| crystal | case | theory | remark | lowest-energy charge state throughout the monolayer MoS2 gap [e] |
|---|---|---|---|---|
| S substituting for O near the interface of amorphous SiO2 on single-layer MoS2 | 2-coordinated site (all Si) in amorphous SiO2, 3.2 Å away from interface 2 | HSE06+D3(BJ) | one site in one model; shallow levels aren't counted | 0.00 |